Task: estimate the GGA-PBEsol result for the CrNi₄ (001) surface [I4/m, No. 87] (6.9-Å-thick slab).
Answer: surface energy 2.86 J/m²

Task: estimate the r2SCAN meta-GGA result for the PdCu₂Sn₂ (112̄0) surface [P6̄m2, No. 187] (4.4-Å-thick slab).
Answer: surface energy 0.71 J/m²

Task: estimate the LAK result for the Rb₂MgFeH₆ (112̄0) surface [P3̄m1, No. 164] (6.0-Å-thick slab) (remark: doubtful: it includes the strain energy of another functional's geometry).
Answer: surface energy 0.36 J/m²

Q: What does DFT-LDA give for the Mg₄Ga₂N (110) surface [I4₁/amd, No. 141] (4.5-Å-thick slab) (remark: doubtful: it includes the strain energy of another functional's geometry)?
A: The surface energy is 1.16 J/m².

Q: What does r2SCAN meta-GGA give for the ordered Rb₀.₂K₀.₈F (100) surface [C2/m, No. 12] (11.0-Å-thick slab)?
A: The surface energy is 0.62 J/m².

Q: What does r2SCAN+D3(BJ)-ATM give for the Ti₄SiC₂S (112̄0) surface [P6̄m2, No. 187] (7.7-Å-thick slab)?
A: The surface energy is 2.61 J/m².

Task: estimate the r2SCAN+SOC result for the (11-20) surface of Mg4Pt2GaSi [P-6m2] (6.5 Å film) (remark: doubtful: it includes the strain energy of another functional's geometry).
Answer: surface energy 1.22 J/m²

Q: What does r2SCAN+rVV10+SOC give for the FrSnAs (101̄0) surface [P6₃mc, No. 186] (7.3-Å-thick slab) (remark: doubtful: it includes the strain energy of another functional's geometry)?
A: The surface energy is 0.52 J/m².

Task: estimate the TM result for the Ti₃Ru₂Sn₃ (101̄0) surface [P6̄2m, No. 189] (6.3-Å-thick slab) (remark: doubtful: it includes the strain energy of another functional's geometry).
Answer: surface energy 2.21 J/m²

Q: What does PET-OMAD-S (machine-learned potential) give for the Nb₂In₅ (100) surface [P4/mbm, No. 127] (10.0-Å-thick slab)?
A: The surface energy is 1.38 J/m².

Task: estimate the EAM (force field) result for the (100) surface of TiTaMo4 [Cmmm] (4.4 Å film).
Answer: surface energy 1.98 J/m²

Q: What does PET-OMat-S (machine-learned potential) give for the Ti₄Fe (100) surface [I4/m, No. 87] (14.1-Å-thick slab)?
A: The surface energy is 2.02 J/m².